formula & symmetry & case & functional & result \\
\hline
Fe2Pt5Ni7 & P4/mmm & Zn substituting for Ni (site 3 of 4), 7.14% Zn & r2SCAN meta-GGA & length of lattice vector a 2.718 angstrom; c lattice constant 24.08 angstrom; mean dopant-site bond length (CN = 12) 2.665 angstrom; lattice volume change on a per-atom basis 0.512 % \\
L12 TiPt₃ & Pm3̄m & Al on the Pt site (Al_Pt), 1 out of 24 & r2SCAN meta-GGA & length of lattice vector a 3.920 angstrom; mean dopant-site bond length (CN = 12) 2.762 angstrom; lattice volume change on a per-atom basis -0.080 % \\
AlB2-type ZrB2 & P6/mmm & Sb substituting for Zr, 6.25% Sb & r2SCAN meta-GGA & length of lattice vector a 3.165 angstrom; c lattice constant 3.592 angstrom; mean dopant-site bond length (CN = 12) 2.615 angstrom; lattice volume change on a per-atom basis 0.987 % \\
In₆GaAs₅Sb₂ & Cm & - & DFT (PBEsol) & length of lattice vector a 7.534 angstrom; unit-cell edge length b 4.350 angstrom; c lattice constant 25.07 angstrom \\
GaAl₃P₂As₂ & Cmm2 & - & r2SCAN meta-GGA & length of lattice vector a 7.880 angstrom; unit-cell edge length b 7.880 angstrom; c lattice constant 5.574 angstrom \\
Sc₄Cu₂GaAl & R3̄m & Pb on the Al site (Pb_Al), 1 out of 4 & r2SCAN meta-GGA & length of lattice vector a 4.707 angstrom; c lattice constant 23.04 angstrom; mean dopant-site bond length (CN = 14) 3.152 angstrom; lattice volume change on a per-atom basis 1.317 % \\
Pd5SnTe2 & Fmmm & - & r2SCAN+D3(BJ) & length of lattice vector a 5.674 angstrom; unit-cell edge length b 5.675 angstrom; c lattice constant 19.56 angstrom; ρ 9.553 g/cm3; mean nearest-neighbor separation 2.685 angstrom; average nearest-neighbor distance around Te (CN = 4) 2.641 angstrom \\
Mg₂Rh₅B₄ & Fmmm & N on the B site (N_B), 25% N-doped & r2SCAN meta-GGA & length of lattice vector a 5.356 angstrom; unit-cell edge length b 9.495 angstrom; c lattice constant 11.03 angstrom; mean dopant-site bond length (CN = 5) 2.066 angstrom; lattice volume change on a per-atom basis -0.522 % \\